Calculations on RbNa2CuO2 in I4mm (cell parameters taken from KNa2CuO2) with PBEsol yield a calculated smallest direct gap of 1.954 eV.
With r²SCAN, we obtain for Cs2YLuS4 in P-3m1 a calculated smallest direct gap of 3.232 eV.
With evGW@r2SCAN, we obtain for H2HgNCl in Pmma (+1% uniaxial strain along [010]) a calculated smallest direct gap of 5.623 eV.
With HSE06, we obtain for CsNaMg2As2 in P4mm a calculated smallest direct gap of 1.479 eV.
Calculations on ZnGaAlSe3Te in P1 with HSE06 yield a calculated smallest direct gap of 2.572 eV.
Calculations on LiScAuIn in F-43m with HSE06 yield a calculated smallest direct gap of 1.268 eV.
With B3LYP, we obtain for InGa2AlSb4 in Amm2 (-3% biaxial strain in the (100) plane) a calculated smallest direct gap of 1.066 eV.
Calculations on Ba3STe2 in I4/mmm with HSE06 yield a calculated smallest direct gap of 2.321 eV.